Computed values

With r2SCAN, we obtain for La$_9$AlSn$_2$ in P4/mmm a C11 of 65.2 GPa, a C12 of 29.3 GPa, a C13 of 29.4 GPa, a C33 of 64.4 GPa, a C44 of 30.1 GPa and a C66 of 29.0 GPa.
With r2SCAN, we obtain for Ag$_6$GaAl$_5$ in C2/m a formation energy of 0.00 eV/atom.
Calculations on Hf$_6$Rh$_5$Pd in Immm with r2SCAN yield an average Bader volume of Hf of 13.5 Å^3, an average Bader volume of Rh of 21.4 Å^3 and an average Bader volume of Pd of 21.1 Å^3.
With r2SCAN, we obtain for Y$_5$ScMg$_4$ in P4/mmm a V/N of 28.1 Å³/atom.